DFT results

crystal  space group  theory  strong-absorption onset (α = 10 μm⁻¹) [eV]  power reflection coefficient at 589 nm [%]  refractive index at 589 nm  extinction coefficient at 589 nm  refractive index at 193 nm  extinction coefficient at 193 nm
Sb4O7  P-1  r2SCAN  3.512  16.17  2.345  0.000  2.176  1.254
La2VAsO8  I-4m2  r2SCAN  4.200  11.73  2.042  0.000  2.409  0.690
Sr4SnO6  R-3c  PBEsol  4.323  12.78  2.113  0.000  2.365  0.537
SrGa2S4  I422  DD-r2SCANH  5.309  14.10  2.203  0.000  3.043  1.140